Al7P2As2Sb3 [R3m, No. 160] | DFT-PBEsol | hole effective mass mh* harmonically averaged over directions: 0.272 mₑ